Calculated properties

Calculations on the reaction NH3(g) → NH2* + H* (dissociative adsorption) at two neighbouring atoms of a step's edge (bare Si and bare Si) on Si(001)-(2×1):H surface with SB steps of the nonrebonded type, bare only at the reaction site (in-plane supercell area 4.73 nm²) with r²SCAN+rVV10 yield a ΔZPE‡ (transition state minus adsorbed state) of -0.18 eV, a ΔZPE of the transition state relative to the separated reactants of -0.05 eV, a ZPE(adsorbed state before reaction) − ZPE(separated reactants) of 0.13 eV and a ZPE(product) − ZPE(separated reactants) of -0.02 eV.
Calculations on the reaction O-H* + O-MoOCl3* → (O)2MoOCl2* + HCl (later ligand exchange; following O-H* + MoOCl4 → O-MoOCl3* + HCl; the grafted Mo is bonded to one O and one OH of the surface) on amorphous SiO2 surface with an OH density of 4.1 nm⁻² (in-plane supercell area 1.45 nm²) with r²SCAN+rVV10 (remark: one patch of a glass that a learned potential made) yield a ZPVE correction to the activation barrier of -0.11 eV and a change in the reaction energy on including ZPE, with the products fully separated of -0.16 eV.